Calculated properties

ScAlNb2O8 [P2] was studied in GGA-PBEsol, where its directionally averaged hole effective mass (harmonic mean) equals 1.890 mₑ, its G_Hill equals 72.02 GPa, its E_Hill equals 192.5 GPa, its maximum phonon frequency at Γ (simulation cell) equals 814.0 1/cm, its mixing enthalpy with respect to P2/c ScNbO4 and P2/c AlNbO4 equals 18.20 meV per atom and its Poisson's ratio (Voigt–Reuss–Hill average) equals 0.337. Within optB88-vdW, GaAl2B2N5 [Cm] (remark: doubtful) is found to have a directionally averaged hole effective mass (harmonic mean) of 0.833 mₑ.